Within PET-MAD-S 1.6 (machine-learned potential), Bi3SbS3 (P21/m) (+2% biaxial strain in the (100) plane) is found to have an energy difference ΔE with respect to the unstrained lattice of 2.911 meV/atom and an average of the two in-plane principal stresses (tension taken as positive) of 0.730 GPa.
NdGaO3 (Pnma) (+2% biaxial strain in the (001) plane) was studied in MACE-MPA-0 (machine-learned potential), where its energy difference ΔE with respect to the unstrained lattice equals 7.486 meV/atom and its average of the two in-plane principal stresses (tension taken as positive) equals 4.846 GPa.
NaAgBaFeV₂O₈ (P3m1) (+1% biaxial strain in the (0001) plane) was studied in PET-OMAD-S (machine-learned potential), where its energy difference ΔE with respect to the unstrained lattice equals 1.536 meV/atom and its average of the two in-plane principal stresses (tension taken as positive) equals 1.924 GPa.
IGZO (InGaZnO₄) (R3m) (+1.5% biaxial strain in the (10-10) plane) was studied in DFT (PBEsol), where its energy difference ΔE with respect to the unstrained lattice equals 3.599 meV/atom and its average of the two in-plane principal stresses (tension taken as positive) equals 3.494 GPa.
Cd3Hg2S3Te2 (I-4m2) (+2.4% uniaxial strain along [001], other dimensions held) was studied in SOGGA11, where its energy difference ΔE with respect to the unstrained lattice equals 1.764 meV/atom and its uniaxial stress (+ tensile, − compressive) equals 1.109 GPa.
Within PET-OMAD-S (machine-learned potential), LaPtPb₂Si (I4mm) (+1.2% uniaxial strain along [110]) is found to have an energy difference ΔE with respect to the unstrained lattice of 0.747 meV/atom and a uniaxial stress (+ tensile, − compressive) of 0.732 GPa.
β-USi2 (P6/mmm) (+3% biaxial strain in the (10-10) plane) was studied in PET-OMat-S (machine-learned potential), where its energy difference ΔE with respect to the unstrained lattice equals 15.96 meV/atom and its average of the two in-plane principal stresses (tension taken as positive) equals 4.437 GPa.
Within PET-OMAD-S (machine-learned potential), WNi₂Si₃ (Pmc2₁) (+1.5% biaxial strain in the (100) plane, other dimensions held) is found to have an energy difference ΔE with respect to the unstrained lattice of 6.475 meV/atom and an average of the two in-plane principal stresses (tension taken as positive) of 5.318 GPa.
Within MACE-MPA-0 (machine-learned potential), Ba₃Au₂Zn₂P₄ (P3̄m1) (-1% biaxial strain in the (0001) plane) is found to have an energy difference ΔE with respect to the unstrained lattice of 1.781 meV/atom and an average of the two in-plane principal stresses (tension taken as positive) of -1.185 GPa.
Within DFT (PBEsol), Fe₂Co₅Ni (I4/mmm) (-3% uniaxial strain along [001], other dimensions held) is found to have an energy difference ΔE with respect to the unstrained lattice of 9.120 meV/atom and a uniaxial stress (+ tensile, − compressive) of -8.984 GPa.
Cd3SSe2 (P3m1) (+3.6% uniaxial strain along [0001], other dimensions held) was studied in Stillinger-Weber (force field), where its energy difference ΔE with respect to the unstrained lattice equals 11.26 meV/atom and its uniaxial stress (+ tensile, − compressive) equals 3.679 GPa.
Within DFT (PBEsol), scheelite-type yttrium orthovanadate (I4₁/a) (-4.5% uniaxial strain along [001]) is found to have an energy difference ΔE with respect to the unstrained lattice of 13.54 meV/atom and a uniaxial stress (+ tensile, − compressive) of -8.308 GPa.